{"formula": "O20Tc3Ti6V", "sg": "I41md, no. 109", "xc": "r²SCAN+U", "energy gain of the most stable altermagnetic configuration over the lowest non-altermagnetic one [meV per magnetic atom]": -9.8}
{"formula": "CO6Zr2", "sg": "P-1, no. 2", "xc": "r²SCAN+rVV10", "E_form [eV atom⁻¹]": -2.91}
{"formula": "FeO4Zr", "sg": "P1, no. 1", "xc": "r²SCAN+U", "maximum atomic magnetic moment μ_max [μB]": 3.88, "saturation magnetisation μ_0M_s [T]": 0.00, "energetic preference for ferromagnetism over the lowest-lying alternative ordering [meV per magnetic atom]": -186}
{"formula": "C3Cr6GaLiMg", "sg": "P3m1, no. 156", "xc": "PBEsol+DMFT at 600 K with a fixed double counting, paramagnetic", "charge gap of the paramagnetic DMFT solution [eV]": 0.0, "DMFT mass enhancement": 1.47, "Sommerfeld coefficient γ per formula unit from DMFT [mJ/(mol K²)]": 35.1, "maximum instantaneous local moment along a single axis (DMFT) [μB]": 2.09, "largest long-lived local moment along one axis in paramagnetic DMFT [μB]": 0.54}
{"formula": "Mn3Ni24Sn5", "sg": "Pm-3m, no. 221", "xc": "r2SCAN meta-GGA", "theoretical bandgap [eV]": 0.00}
{"formula": "Sc2SnTe5", "sg": "C2/m, no. 12", "xc": "r²SCAN+rVV10", "E_form [eV atom⁻¹]": -0.91}
{"formula": "Se9V2", "sg": "C2/c, no. 15", "xc": "r²SCAN+rVV10", "shear modulus G [GPa]": 8, "Young's modulus E [GPa]": 22}
{"formula": "Ca2ScAsS2", "sg": "I4/mmm", "xc": "r²SCAN+rVV10", "mean atomic volume [A^3/atom]": 21.9}